At the MEAM (force field) level, Mg3Y2 (P4/mmm) (remark: without LO-TO splitting) shows a top optical phonon of 236 cm⁻¹.